First-principles data

We ran r2SCAN on a Ga atom (neighbours O at 1.82, 1.89, 2.00 and 2.20 Å; H at 1.64 Å; nearest metal In at 3.00 Å; 1.64 Å from the defect) at an O vacancy with one H 2.0 Å away (charge -1; as H on metal; the missing O was bonded to 3 In; the metals nearest to the vacant site are In at 1.7 Å, In at 1.7 Å, In at 2.2 Å, Ga at 3.6 Å and Ga at 3.6 Å) in a-InGaZnO (In:Ga:Zn = 3:1:2) (remark: not checked against measurements; a learned potential made the glass; metals trap two of the electrons, and in HSE06 such forms are almost never as stable as charge +1; without the cell's charged background, about 0.2 eV higher per unit of positive charge; with the core hole its sign may differ) and found that its Ga 1s binding energy shift without final-state effects, relative to the Ga average in the defect-free film is -0.04 eV and its defect-induced initial-state shift in the Ga 1s binding energy of the same atom is 0.02 eV.

When a Nb substitutional on Si in zinc-blende Si0.5Ge0.5 (an ordered alloy, charge -1, spin 1, about Td symmetry, nucleus: Si with 4 Ge at 2.40 Å, 6.79 Å from the atom with the most spin, mean of 12 alike, the higher in isotropic coupling's size of 2 such) is calculated with PBEsol on HSE06 geometries, the ∫(ρ↑ − ρ↓) dV over the atom's Voronoi cell is 0.002 electrons.

We ran r2SCAN on Pt interstitial in a-Cu50Zr50 (relaxed from the largest voids, mean over sites) (remark: not checked against measurements; a learned potential made the glass; other atoms move most in some hops) and found that its insertion energy at the transition state of the easiest hop, with respect to bulk Pt is -0.95 eV.

We ran one-shot HSE06 on r2SCAN+rVV10 orbitals and geometries on a free-standing (-111) film of 6 cation layers cut from monoclinic (P21/c) Hf0.5Zr0.5O2 (Hf and Zr in alternate planes, with 2 H2O taken up on each face, doped with 1 Sr for Hf and 1 O vacancy per 44 Å² cell, dopants in the second cation layer at the face with the higher vacuum level before doping) (remark: not checked against measurements) and found that its dissolution energy of rocksalt SrO with displaced host cations forming monoclinic HfO2 is 1.387 eV per Sr.

We ran PBEsol on r2SCAN+rVV10 geometries on a shorted capacitor of polar (Pca21) Hf0.5Zr0.5O2 (001) between Ti-ended TiN(111) electrodes (8 cation planes thick, ordered alloy, rock-salt TiN strained to fit the film, single domain, polarization counted from cubic fluorite, with Ge in place of all the outermost cations at its top interface, at the top electrode) (remark: the same calculation in r2SCAN+rVV10 missed its lab check; an interface reacted; includes any change in the interface's bonding) and found that its ferroelectric modulation of the electron barrier height (polarisation away from minus towards the electrode) is 0.55 eV.

When a missing In atom neighboring a N substitutional on O in InGaZnO4 [P2/m] (Ga and Zn ordered in rows, charge -1, spin 1/2, on the In site with 6 O at a mean 2.19 Å and the O site with 1 Ga and 3 In at a mean 2.15 Å, about C1 symmetry, nucleus: Ga with 4 O at 1.83 to 2.09 Å and 1 N at 2.00 Å, 2.0 Å from the atom with the most spin) is calculated with HSE06 (remark: this charge is never the stable one), the ⁶⁹Ga quadrupolar coupling constant C_Q is -21.9 MHz, the η_Q is 0.43, the ∫(ρ↑ − ρ↓) dV over the atom's Voronoi cell is 0.000 electrons, the PAW-sphere s spin population of the atom is -0.004 electrons, the site-projected net spin of p character (PAW sphere) is -0.004 electrons and the integrated d spin density inside the atomic PAW sphere is 0.004 electrons.

When gaseous BMe2(NC4H8) (name: dimethyl(pyrrolidino)borane) is calculated with binary-encounter-Bethe (BEB) theory on Hartree-Fock orbitals with an ωB97M-V threshold (remark: not checked against measurements), the total electron-impact ionization cross section at 70 eV is 19.5 Å², the total electron-impact ionization cross section at 100 eV is 19.1 Å², the total electron-impact ionization cross section at 200 eV is 15.2 Å², the total electron-impact ionization cross section at 500 eV is 8.88 Å² and the total electron-impact ionization cross section at 1000 eV is 5.38 Å².

When the band of the antisymmetric N-C stretch of CH3 bonded to N (mixed with the rock of CH3 bonded to N; the higher in wavenumber of 2 such; 3 modes per cell) at the reacting site after the step N-H* + Hf(NMe2)4 → N-Hf(NMe2)3* + HNMe2 on amorphous Si3N4 with 4.3 NH2/nm² and 4.3 NH/nm² (1.2 nm² cell) is calculated with PBEsol (remark: such values missed their lab check in r2SCAN+rVV10; one small patch, and a learned potential made the glass; the product may have lower forms), the intensity-weighted band centre (harmonic) is 1163 cm^-1.

When ZrN [Fm-3m] (in tension along [211], other stresses relaxed) is calculated with r2SCAN, the transverse strain ε_[01-1] under an applied tensile strain of 15% is -2.7 %, the transverse strain ε_[01-1] under an applied tensile strain of 16% is -2.8 %, the transverse strain ε_[01-1] under an applied tensile strain of 17.5% is -3.1 % and the transverse strain ε_[01-1] under an applied tensile strain of 20% is -3.4 %.

When the reaction Al(NH2)2* + F* → Al vacancy + AlF(NH2)2(g) at a top Al atom (originally bonded to 3 O and 3 F) on fluorinated (0001)-oriented alpha-phase Al2O3, fluorine areal density 15.3×10¹⁴ cm⁻² (1.37 nm² cell) is calculated with RPBE//r2SCAN+rVV10 (remark: not checked against measurements; a state may be metastable), the desorption energy of the volatile etch product is 2.30 eV.

We ran r2SCAN on substitutional P on the Si sublattice with added H, close to the interface of SiO2 on Si(001) (model 3) (7.7 Å into the Si from interface 1) (remark: one site in one model; the passivant doesn't stay bonded at the defect; this method missed its lab check) and found that its Si-H bond length, charge state 0 is 1.613 Å, its silicon–hydrogen harmonic stretching wavenumber, charge state 0 is 1383 cm^-1, its harmonic Si–²H stretching frequency, charge state 0 is 995 cm^-1 and its anharmonic Si-D stretching frequency, charge state 0 is 920 cm^-1.

We ran RPBE on an isolated Rh adatom on Rh(111) carrying one N atom per four surface atoms (remark: not checked against measurements; the added element's arrangement is assumed) and found that its hopping barrier along the easiest diffusion direction is 0.727 eV.